First-principles data

Calculations on δ-titanium hydride with LDA (VWN) yield a near-Fermi-level density of states (DOS, window half-width ≈ 0.2 eV) of 0.580 states/eV per atom and an average band velocity magnitude at E$_F$ of 1.913 10⁵ m/s. With PBEsol+D3(BJ), we obtain for Al$_2$BAs$_3$ [I$\bar{4}$m2, No. 119] ((110)-plane biaxial strain: -1%) a calculated lowest direct band-gap energy E$_{dir}$ of 0.893 eV. With DFT-PBE, we obtain for antifluorite Na2Se [Fm-3m] (at 1 GPa) (remark: doubtful) a directional harmonic mean hole mass ⟨1/m$_h$*⟩⁻¹ of 0.764 m0. Calculations on c-boron nitride (P = 6 GPa) with GFN1-xTB (tight binding) yield an electron band mass of 0.94 m0. With DFT-PBEsol, we obtain for In3AlP4 [P-4m2] a bulk modulus B of 71 GPa. Calculations on rocksalt lithium chloride [Fm$\bar{3}$m, No. 225] ((001)-plane biaxial strain: +3.6%) with DFT (r2SCAN) yield a calculated bandgap energy of 7.0 eV. Measurements on unstrained LiCl (NaCl structure, Fm-3m) find a band gap of 9.5 eV (approximate value). Calculations on fluorite-type purple plague ((001)-plane biaxial strain: +2%) with EAM (force field) yield an energy difference ΔE with respect to the unstrained lattice of -3.388 meV/atom and a half-trace of the in-plane stress tensor (compression negative) of -1.026 GPa. With DFT-PBEsol, we obtain for GaAlN2 [P4/mmm] a G$_H$ of 182.7 GPa, a Young's modulus E in the Hill approximation of 440.1 GPa, a C$_{11}$ of 543.7 GPa, a C$_{12}$ of 27.20 GPa and a C$_{13}$ of 174.2 GPa.